According to transition-state theory on rev-vdW-DF2//r2SCAN+rVV10, the reaction HfCp2Cl2 → Hf(C5H5)2Cl* + Cl* (HfCp2Cl2 = dichlorobis(cyclopentadienyl)hafnium) at a full inhibitor layer of acetylacetone (enol) (bound by Hacac → C5H7O2* + ½ H2; 2.7 per nm²) on bare W(110) (1.48 nm² cell, gas at 10 Pa) (remark: not checked against measurements; a product has no bond to the surface, and might desorb; other bonds change too; the inhibitors move aside, over an unknown barrier; with estimated vibrations) has a log10(k_rev/s⁻¹) at 250 °C of 12.4.

At the transition-state theory on optB88-vdW//r2SCAN+rVV10 level, the reaction RuO4 → RuO4* (between the inhibitors) at a full inhibitor layer of acetylacetone (enol) (bound by Hacac → C5H7O2* + ½ H2; 3.4 per nm²) on clean TiN(100) (1.78 nm² cell, gas at 10 Pa) (remark: not checked against measurements; each molecule is taken to wait as the bound ion; from a constrained structure, not a true saddle; other bonds change too; the top may be a constrained point on the way into the layer; with estimated vibrations) shows a log10(k_rev/s⁻¹) at 250 °C of -9.8.